Sb on ZnSe(001) / DFT-r2SCAN / interfacial energy: 0.687 J/m2
AuGa2 on BAs(110) / DFT-r2SCAN / interfacial energy: 1.06 J/m2
In–GaP(110) interface / DFT-r2SCAN / interfacial energy: 0.409 J/m2
Hf3Si2–InAs(100) interface / DFT-r2SCAN / interfacial energy: 0.0210 J/m2
HfC–ZnTe(001) interface / DFT-r2SCAN / interfacial energy: 0.854 J/m2
Ni on BeTe(001) / DFT-r2SCAN / interfacial energy: 1.34 J/m2
TiN–InAs(100) interface / DFT-r2SCAN / interfacial energy: 1.71 J/m2
IrSi–Si(111) interface / DFT-r2SCAN / interfacial energy: 0.864 J/m2